Task: estimate the TASK result for Be2TeS (P-4m2).
Answer: mean electron mass 0.30 electron masses

Task: estimate the GLLB-SC result for K₂AuAs (Cmcm) ((001) in-plane biaxial strain of +2%, no out-of-plane cell relaxation).
Answer: mean electron mass 0.37 electron masses

Q: What does DFT-LDA give for alpha-B (R-3m) (-0.8% biaxial strain in the (10-10) plane)?
A: The mean electron mass is 2.05 electron masses.
Experimentally, unstrained B (β-rhombohedral, R-3m) has an electron mass of 4.5 m_e.

Q: What does DFT (PBEsol) give for a nanosheet of Sn₂Ge₂Se₅S₃ (biaxial strain ε_∥ = -2.4%) (remark: doubtful: the gap is so narrow that the bands may be inverted)?
A: The mean electron mass is 0.37 electron masses.

Q: What does DFT (r2SCAN) give for K₄HgAs₂ (R3̄m)?
A: The mean electron mass is 0.28 electron masses.

Task: estimate the DFT-LDA result for LiBiO₂ (R3̄m) (remark: doubtful).
Answer: mean electron mass 0.40 electron masses

Q: What does DFT-LDA give for ZrSnO₄ (C2) ((001) in-plane biaxial strain of +1.5%)?
A: The mean electron mass is 0.73 electron masses.

Q: What does SCAN give for Cs6OBr4 (R-3c) (-2.25% biaxial strain in the (10-10) plane)?
A: The mean electron mass is 0.38 electron masses.

Task: estimate the DFT (PBEsol) result for NaAgLi₂H₈N₄ (C2) ([001] axis strained uniaxially by +1.2%).
Answer: mean electron mass 0.56 electron masses

Q: What does PBE+D3(BJ) give for WMoS₂Se₂ (P6̄m2)?
A: The mean electron mass is 0.50 electron masses.

Task: estimate the DFT (PBE) result for AlF₃ (R3̄c) (constrained to the RhF₃ lattice).
Answer: mean electron mass 0.54 electron masses

Q: What does DFT (r2SCAN) give for ScLuO3 (R-3c)?
A: The mean electron mass is 0.70 electron masses.

Task: estimate the DFT (PBE) result for Li2TaNbO6 (R-3).
Answer: mean electron mass 0.63 electron masses

Task: estimate the revTPSS result for Ga₃AlP₄ (R3m) ((0001) in-plane biaxial strain of +2.4%, no out-of-plane cell relaxation).
Answer: mean electron mass 0.19 electron masses

Q: What does DFT (PBE) give for ScInSiGeO₇ (P1) ((001) in-plane biaxial strain of +1.2%)?
A: The mean electron mass is 0.44 electron masses.

Task: estimate the DFT-LDA result for SrGeCO (P3m1).
Answer: mean electron mass 0.18 electron masses

Task: estimate the mBJ result for Pb₃HfTi₂O₉ (Cmmm) (remark: doubtful).
Answer: mean electron mass 1.20 electron masses

Q: What does DFT-LDA give for Cu2InAlO4 (P-3m1)?
A: The mean electron mass is 0.51 electron masses.

Q: What does DFT-LDA give for B₅P₃N₂ (R3m)?
A: The mean electron mass is 0.41 electron masses.

Task: estimate the DFT-LDA result for HfZr₄O₁₀ (I4/m) ((001) in-plane biaxial strain of -0.75%).
Answer: mean electron mass 0.74 electron masses

Q: What does LAK give for Rb₂CsScF₆ (I4/m) ((110) in-plane biaxial strain of +2.4%, no out-of-plane cell relaxation)?
A: The mean electron mass is 0.52 electron masses.

Q: What does DFT (PBEsol) give for Pb₂YInSe₅ (Cmc2₁)?
A: The mean electron mass is 0.26 electron masses.

Task: estimate the LAK result for Y2Sc4AlN7 (R3m).
Answer: mean electron mass 0.30 electron masses

Q: What does LAK give for Cs₂AgSbCl₆ double perovskite?
A: The mean electron mass is 0.38 electron masses.

Q: What does PBE+D4 give for AuBiCl4 (C2/m)?
A: The mean electron mass is 0.71 electron masses.

Task: estimate the r2SCAN+D3(BJ) result for ZrSn₂S₅Se (P3m1).
Answer: mean electron mass 0.64 electron masses

Task: estimate the PBE+D3(BJ) result for Hf3TiS8 (P2/m) (remark: doubtful).
Answer: mean electron mass 0.58 electron masses

Task: estimate the optB88-vdW result for W₂Mo₂SSe₇ (P3m1) (remark: doubtful).
Answer: mean electron mass 0.69 electron masses

Task: estimate the DFT (r2SCAN) result for SrBaHfTiO₆ (P4/mmm).
Answer: mean electron mass 0.71 electron masses

Task: estimate the DFT (r2SCAN) result for TaVMoO8 (Cm) (at 2.5 GPa).
Answer: mean electron mass 1.19 electron masses

Task: estimate the GLLB-SC result for GaAl₃P₃As (Cm) ((001) in-plane biaxial strain of -1%).
Answer: mean electron mass 0.35 electron masses

Task: estimate the r2SCAN+rVV10 result for Pb4SSeTe2 (Pm) (remark: doubtful).
Answer: mean electron mass 0.21 electron masses